A Zr atom (bonded to 4 Cl, and to 3 O of the surface) of intact adsorbed ZrCl4 on hydroxylated α-Al2O3(0001) (15.3 bridging OH/nm²) (coverage 0.73 per nm²) was studied in r2SCAN+rVV10, where its shortest bond length Zr-Cl equals 2.45 Å, its longest bond length Zr-Cl equals 2.55 Å, its shortest bond length Zr-O (to the surface) equals 2.23 Å, its longest bond length Zr-O (to the surface) equals 2.36 Å and its height above the adsorbate-free surface's top heavy atom equals 1.7 Å.
A Zr atom (bonded to 4 Cl, and to 2 O of the surface) of intact adsorbed ZrCl4 on α-cristobalite SiO2(101) surface with 4.9 single silanol groups per nm² (coverage 0.61 per nm²) was studied in r2SCAN+rVV10, where its shortest bond length Zr-Cl equals 2.33 Å, its longest bond length Zr-Cl equals 2.45 Å, its shortest bond length Zr-O (to the surface) equals 2.33 Å, its longest bond length Zr-O (to the surface) equals 2.52 Å and its height above the adsorbate-free surface's top heavy atom equals 1.6 Å.
A Zr atom (bonded to 4 Cl and H) of intact adsorbed ZrCl4 on H-covered Si(100)-p(2×1) with all dimers doubly occupied (one H per dimer Si) (coverage 0.85 per nm²) was studied in r2SCAN+rVV10, where its shortest bond length Zr-Cl equals 2.32 Å, its longest bond length Zr-Cl equals 2.34 Å, its bond length Zr-H equals 2.34 Å and its height above the adsorbate-free surface's top heavy atom equals 3.3 Å.